SevenNet-l3i5 (machine-learned potential) gives Nb1 Si2 Ti2 (space group P4/mbm, No. 127) (remark: without LO-TO splitting) a highest zone-center phonon of 453 cm-1. PET-MAD-S 1.6 (machine-learned potential) gives ordered Hg0.2Cd0.8S0.2Te0.8 (space group R3m, No. 160) (remark: without LO-TO splitting) a highest zone-center phonon of 259 cm-1.